First-principles data

With r2SCAN, we obtain for an O atom (bonded to 1 In, 1 Ga and 1 Zn; 1.66 Å from the defect) at interstitial H (charge -1; as a hydroxyl; nearest metals Ga at 2.5 Å, Zn at 2.5 Å, In at 2.6 Å, In at 2.6 Å and Zn at 3.3 Å) in a-InGaZnO$_4$ obtained at a quenching rate of 3 K ps⁻¹ (remark: not checked against measurements; a learned potential made the glass; it may ionize in a larger cell; metals trap two of the electrons, and in HSE06 such forms are almost never as stable as charge +1; without the cell's charged background, about 0.2 eV higher per unit of positive charge; with the core hole its sign may differ) an initial-state O 1s binding-energy shift (relative to its element's mean in the defect-free film) of -0.04 eV and an initial-state O 1s binding-energy shift (relative to the same atom without the defect) of 0.06 eV.